r²SCAN-D4//ωB97X-D3(BJ) gives gaseous TiMeF2 (name: difluoro(methyl)titanium) (remark: not checked against measurements) a vertical ionization energy of 8.49 eV, an adiabatic ionization energy of 8.06 eV and a vertical EA of 0.62 eV.
LAK + Landauer transport gives the N-decorated (11-21)[1-100] symmetric tilt grain boundary in hcp Ru (interstitial, 1.19 solute atoms/nm²) (remark: the same calculation in r2SCAN missed its lab check on pure metals' clean boundaries; may not be converged) a Δγ_GB (specific resistance change from the clean GB) of 0.071 fΩ m², a specific resistance (resistance × area) of 0.468 fΩ m², an electron reflection coefficient R (mean) of 42.3 % and an area-normalized Landauer conductance of 0.9039 ×10¹⁵ S/m².
LDA predicts that vacancy-compensated Sc-doped HfO2 (monoclinic, P21/c) with 18.8% Sc on cation sites and 4.69% vacancies on O sites (σ = 0, single SQS configuration, Hf26Sc6O61) (remark: not checked against measurements; the polar phase is strongly distorted; a more distorted form of the stress-free polar phase is lower) has an energy relative to the polar orthorhombic Pca2_1 phase of -45.7 meV per formula unit.
ωB97X-D3(BJ) gives gaseous HfI3 (name: hafnium triiodide) a charge on the Hf atom from Hirshfeld population analysis (HPA) of 0.37 e, a per-atom I Hirshfeld charge of -0.12 e, a Hirshfeld ρ_s(Hf) of 0.94 and a Hirshfeld spin population per I atom of 0.02.
RPBE on rescaled r²SCAN geometries predicts that an unsupported 2.96-nm-thick nanosheet with (101) faces, made of molybdenum disilicide (I4/mmm) (atomic layers: 30, termination: Si on Mo (both surfaces), as-cut outer layer spacing: 0.99 Å) (remark: not checked against measurements) has an energy ΔE above the bulk crystalline phase (T = 0 K) of 0.116 eV/atom and an excess energy per unit nominal surface area at 0 K of 2.03 J/m^2.
HSE06-D3//r²SCAN+rVV10 gives an otherwise bare GaN(10-10) slab with adsorbed InMe3 (coverage 1.01 per nm², reacted: split into InCH3 (on Ga and N), CH3 (on N) and CH3 (on Ga), 2 In-C bonds opened) (remark: not checked against measurements; other products may be lower) a reactive adsorption energy relative to the gas-phase molecule (negative = exothermic) of -3.69 eV.
r²SCAN+rVV10 predicts that BuSH adsorbed on bare NiSi(010), in the setting Pnma, whose b is the shortest axis (coverage 0.89 per nm², intact) (remark: not checked against measurements; the thin slab distorts; the surface is metastable, as it has a lower form; at best metastable, as a reacted form is lower in r2SCAN+rVV10) has an E_ad (negative values indicate attraction to the surface) of -1.36 eV.
r2SCAN gives an O atom (bonded to 1 Ga and 2 Zn; 2.96 Å from the defect) at an O vacancy (charge 0; the missing O was bonded to 4 Zn; nearest metals Zn at 1.4 Å, Zn at 1.9 Å, Zn at 1.9 Å, Ga at 3.3 Å and Zn at 3.5 Å) in a-GaZnO (Ga:Zn = 1:5) (remark: such values missed their lab check; a learned potential made the glass) a ¹⁷O quadrupole coupling constant (C_Q) of 3.10 MHz and an EFG tensor asymmetry of 0.75.
transition-state theory on r²SCAN+rVV10 predicts that the reaction HfCl4 → HfCl3* + Cl* at a full inhibitor layer of (dimethylamino)dimethyl(octyl)silane (bound by SiMe2(nOct)(NMe2) → SiC11H26N* + CH3*; 1.3 per nm²), less one molecule per cell, on clean tungsten (110) surface (1.48 nm² slab cell, gas phase at 10 Pa) (remark: not checked against measurements; the product can fall back, so it assumes a further step that takes 1 s; with estimated vibrations) has a log10 of the net turnover frequency in s⁻¹ at 150 °C, neglecting competing reactions of 3.0, a log10 of the net turnover frequency in s⁻¹ at 250 °C, neglecting competing reactions of 2.6 and a log10 of the net turnover frequency in s⁻¹ at 350 °C, neglecting competing reactions of 2.2.
LDA gives an untwisted (0°) GaS bilayer with AbbA BccB interlayer registry (notation starts at the bottom, capitals mark anions, charge added by symmetric dual gating, carriers thermalized at 300 K, structure kept fixed) (remark: not checked against measurements; rough if the carriers fill a light pocket) a μ − E_VBM at an areal hole density of 3×10¹³ cm⁻² of 32 meV, a μ − E_VBM at an areal hole density of 1×10¹³ cm⁻² of 64 meV, a μ − E_VBM at an areal hole density of 0.3×10¹³ cm⁻² of 97 meV, an E_F − E_CBM at an electron doping of 0.3×10¹³ cm⁻² of -61 meV, an E_F − E_CBM at an electron doping of 1×10¹³ cm⁻² of -26 meV and an E_F − E_CBM at an electron doping of 3×10¹³ cm⁻² of 15 meV.
CCSD(T)//PBE0-D3(BJ) gives the gas-phase reaction TiF4(NCMe) → TiF4 + MeCN (NCMe: acetonitrile) (remark: not checked against measurements) a reaction enthalpy for bond cleavage at 298 K of 52.6 kJ/mol.
HSE06 predicts that an Al atom (bonded to 3 O at 1.74 to 1.80 Å and 1 N at 1.78 Å; bonded to the added N; 0.5 Å into the amorphous Al2O3 from the interface) at an O vacancy with added N (charge -1; 0.1 Å into the amorphous InGaZnO4 from the interface) in a stack of a-Al2O3-coated a-InGaZnO4 (remark: one small model of the interface; includes a wider rearrangement of the stack) has an IAO atomic charge of aluminum in the electronic ground state of 1.23 e.
RPBE//rev-vdW-DF2 gives the splitting of CCCCC* into CCC* and C2* on the RuAl(100) surface with aluminum as the outermost layer an activation energy (E_a) relative to the adsorbed reactant state of 1.77 eV.
r²SCAN ΔSCF on r²SCAN+rVV10 geometries predicts that an N atom (in C12H31N4W; bonded to C and W; N-C 1.45 Å, N-W 1.76 Å) of reacted W(NtBu)2(NMe2)2 (turned into C12H31N4W (with H from the slab, on O)) on (0001)-oriented crystalline SiO2 (α-quartz) with 9.7 geminal surface hydroxyls per nm² (θ = 0.70 nm⁻²) (remark: not checked against measurements; other products may be lower) has a core-level N 1s binding-energy shift (relative to N bonded to C and W in gaseous W(NtBu)2(NMe2)2) of 0.58 eV, an initial-state part of the N 1s shift (relative to N bonded to C and W in gaseous W(NtBu)2(NMe2)2) of 1.11 eV and a final-state (screening) part of the N 1s shift (relative to N bonded to C and W in gaseous W(NtBu)2(NMe2)2) of -0.53 eV.
HSE06-D3(BJ)//r²SCAN+rVV10 predicts that the reaction O-H* + MoCl5 → O-MoCl4* + HCl at a full inhibitor layer of (dimethylamino)trimethylsilane (bound by SiMe3(NMe2) + H* → SiC3H9* + C2H7N; 2.5 per nm²) on amorphous HfO2 with 6.7×10¹⁴ OH/cm² (lateral cell area: 1.19 nm²) (remark: not checked against measurements; a product has no bond to the surface, and might desorb; a surface atom is drawn up, over an unknown barrier; one patch of a glass that a learned potential made; the separated products may be too high) has a reaction energy to the fully separated products, referenced to the separated reactants of -1.44 eV.
B2GP-PLYP-D3(BJ)//ωB97X-D3(BJ) gives the gas-phase ion-pair formation e⁻ + TiCl4(NCMe) → TiCl3(NCMe)⁺ + Cl⁻ + e⁻ (NCMe: acetonitrile) (remark: not checked against measurements) a thermochemical reaction threshold ΔE(0 K) of 6.65 eV.